Calculations on an O atom (bonded to 1 In and 3 Zn at 1.98 to 2.06 Å) in a-InGaZnO$_{4}$ obtained at a quenching rate of 3 K ps⁻¹ (quenched, defect-free, sample ID 2) with r2SCAN with semicore states (remark: such values missed their lab check; a learned potential made the glass) yield an oxygen-17 quadrupolar coupling C_Q of -2.70 MHz.